Simulation summary

Compound & Symmetry & Case & Functional & Remark & Result \\
\hline
TiSnO4 & I41md & titanium-site niobium & r2SCAN with HSE06 band edges & further charges may be stable & no-phonon line energy for hole trapping by the defect in charge state 0 3.24 eV; classical activation barrier to radiationless hole capture at a centre of charge 0 2.16 eV \\
BaW2TeO9 & P21 & tellurium-on-barium antisite & r2SCAN with HSE06 band edges & further charges may be stable & no-phonon line energy for hole trapping by the defect in charge state 0 2.84 eV; relaxation energy for hole capture in charge state 0 0.69 eV; mean phonon energy ħω for hole capture at q = 0 65 meV; classical activation barrier to radiationless hole capture at a centre of charge 0 1.66 eV; PL peak position for radiative hole capture by the 0 charge state 2.15 eV; spectral width of the emission at T = 300 K (h⁺ capture, initial q = 0) 0.54 eV \\